Computed values

With DFT-PBEsol, we obtain for Nb4TaVC2N4 in Cm (uniaxially strained by +1% along [100]) a density of states within about 0.4 eV of the Fermi energy of 0.475 states/eV per atom, an E_strained − E_unstrained of 1.449 meV atom⁻¹ and a longitudinal stress in uniaxial tension (+) or compression (−) of 4.480 GPa.

Calculations on MgHgZn2S4 in P3m1 with DFT-PBEsol (remark: doubtful: it includes the strain energy of another functional's geometry) yield a ΔE_f of -0.77 eV/atom.